DFT results

[PBEsol] YTiCu2 (P4/mmm), on the lattice of YTiRu2: electronic density of states near the Fermi level (within about 0.2 eV) = 1.104 states/eV per atom, Fermi-surface average of vF = 2.550 10⁵ m/s, spin polarisation of the electronic states near the Fermi level = 27.54 %, maximum site-projected spin moment = 0.333 Bohr magnetons, direction-averaged Drude plasma frequency = 4.155 eV, in-plane Drude plasma frequency = 4.445 eV